tetragonal Al3Au4ScLa2 in P-4m2 was studied in r2SCAN, where its states at Fermi level with spin-orbit coupling equals 0.60 per eV per atom.